Simulation summary

| formula | space group | system | method | remark | result |
|---|---|---|---|---|---|
| monoclinic WVTe$_4$ | Cm, monoclinic | - | r²SCAN+SOC | doubtful: it includes the strain energy of another functional's geometry | energy of formation -0.21 eV per atom |
| monoclinic C$_2$F$_6$Se | P2$_1$/m, monoclinic | at a pressure of 3 GPa | LDA | - | theoretical band gap 2.83 eV |
| Cs2SnCl5Br | I4mm | on the lattice of Cs2GeCl5Br | mBEEF | doubtful | hole mass (harmonic mean over directions) 1.717 m_e |
| monoclinic La$_6$SiC$_2$I$_6$ | C2/m, monoclinic | - | HSE12 | - | theoretical band gap 1.05 eV |